Calculations on indium on the bismuth site (In_Bi) in Bi2 O10 Se3 in C2/c (1 in 4) with r2SCAN yield a theoretical widest DOS gap near the Fermi level EF of 3.552 eV and a theoretical energy of the lowest unoccupied state relative to the highest occupied state of 3.552 eV.
With evGW0@r²SCAN, we obtain for a neutral Te interstitial in SrPbTeO6 in P312 (27-atom cell) a theoretical widest DOS gap near the Fermi level EF of 3.423 eV and a theoretical energy of the lowest unoccupied state relative to the highest occupied state of 3.423 eV.
With HISS, we obtain for carbon on the tin site (C_Sn) (site 4 of 6) in ordered Si0.5Sn0.5 in Pmm2 (4.17% C) a theoretical widest DOS gap near the Fermi level EF of 0.515 eV and a theoretical energy of the lowest unoccupied state relative to the highest occupied state of 0.515 eV.
With BEEF-vdW, we obtain for a neutral Si interstitial in SnSi11 in P31m (36-atom cell) a theoretical widest DOS gap near the Fermi level EF of 0.323 eV and a theoretical energy of the lowest unoccupied state relative to the highest occupied state of 0.000 eV.
With HSE06, we obtain for hafnium on the zinc site (Hf_Zn) in chalcopyrite ZnSiAs2 (25% Hf) (remark: doubtful: the cells may be in different spin or electronic states, so their differences needn't come from the stated change) a theoretical widest DOS gap near the Fermi level EF of 1.252 eV. In experiments on undoped ZnSiAs2 (chalcopyrite, I-42d), the band gap is 1.7 eV (300 K, direct).
With DD-r²SCANH, we obtain for germanium on the molybdenum site (Ge_Mo) (site 2 of 2) in β′-MoO3 (1 in 8) a theoretical widest DOS gap near the Fermi level EF of 2.997 eV, a theoretical energy of the lowest unoccupied state relative to the highest occupied state of 2.997 eV, a net spin magnetization integrated over the cell of 2 μ_B and a largest atomic spin magnetic moment of 0.828 μ_B. In the lab, undoped MoO3 (orthorhombic layer structure, Pbnm, Pnma) shows a band gap of 3.05 eV (298 K).
Calculations on a neutral calcium vacancy defect (Vac_Ca) (site 2 of 2) in Ca4 H14 Mg3 in P31m (63-atom cell) with PBEsol yield a theoretical widest DOS gap near the Fermi level EF of 2.813 eV and a theoretical energy of the lowest unoccupied state relative to the highest occupied state of 0.000 eV.
Calculations on sulfur on the oxygen site (S_O) (site 3 of 4) in Bi1 O7 Y3 in Cmcm (1 in 28) with vdW-DF3-opt2 (remark: doubtful) yield a theoretical widest DOS gap near the Fermi level EF of 1.527 eV.
Calculations on phosphorus on the titanium site (P_Ti) in anatase TiO2 in I4_1/amd (1 in 10) with HSE06 yield a theoretical widest DOS gap near the Fermi level EF of 3.221 eV and a theoretical energy of the lowest unoccupied state relative to the highest occupied state of 0.000 eV. As measured, undoped TiO2 (anatase, I41/amd) has a band gap of 3.2 eV.
With PBEsol, we obtain for fluorine on the oxygen site (F_O) (site 4 of 4) in Bi1 La1 O4 in P2_1/c (1 in 16) a theoretical widest DOS gap near the Fermi level EF of 2.162 eV and a theoretical energy of the lowest unoccupied state relative to the highest occupied state of 0.000 eV.
With HSE06, we obtain for a neutral As vacancy (site 3 of 5) in Ga5AlPAs5 in Cm (36-atom cell) a theoretical widest DOS gap near the Fermi level EF of 0.893 eV and a theoretical energy of the lowest unoccupied state relative to the highest occupied state of 0.000 eV.
With HSE06, we obtain for a neutral oxygen vacancy defect (Vac_O) (site 1 of 3) in Ga2 O4 Sr1 in Ama2 (42-atom cell) a theoretical widest DOS gap near the Fermi level EF of 3.563 eV and a theoretical energy of the lowest unoccupied state relative to the highest occupied state of 3.563 eV. As measured, undoped Ga2 O4 Sr1 (phase not stated) has an optical gap of 4.7 eV (optical absorption).
Calculations on selenium on the chlorine site (Se_Cl) in elpasolite Cs2NaUCl6 (16.7% Se) with r2SCAN (remark: doubtful: the run may have ended in a false, metastable or unconverged electronic or spin state) yield a theoretical widest DOS gap near the Fermi level EF of 0.808 eV and a theoretical energy of the lowest unoccupied state relative to the highest occupied state of 0.000 eV.
With HSE06, we obtain for sulfur on the chlorine site (S_Cl) in Ag3 Cl4 Li1 in I-42m (6.25% S) (remark: doubtful: the run may have ended in a false, metastable or unconverged electronic or spin state) a theoretical widest DOS gap near the Fermi level EF of 2.490 eV, a theoretical energy of the lowest unoccupied state relative to the highest occupied state of 0.000 eV, a net spin magnetization integrated over the cell of 0.001 μ_B and a largest atomic spin magnetic moment of 0.001 μ_B.
Calculations on Ba1 O7 Rh4 S1 in R-3m (far pair) with HSE06 yield a theoretical widest DOS gap near the Fermi level EF of 1.923 eV and a theoretical energy of the lowest unoccupied state relative to the highest occupied state of 0.218 eV.
Calculations on MgBeSe2 in I-42d with PBEsol+SOC yield a theoretical widest DOS gap near the Fermi level EF of 2.554 eV and a theoretical energy of the lowest unoccupied state relative to the highest occupied state of 2.554 eV.